r²SCAN+rVV10 predicts that bis(ethylcyclopentadienyl)ruthenium adsorbed on a full inhibitor layer of hexanethiol (bound by HexSH → C6H13S* + ½ H2; 6.1 per nm²), less one molecule per cell, on clean copper (111) surface (1.48 nm² cell) has a shortest distance from the molecule's H to an inhibitor's H of 2.14 Å, a height of the precursor's Ru above the undisturbed layer's top heavy atom of 1.8 Å and a net Bader charge of the adsorbed molecule of 0.02 e.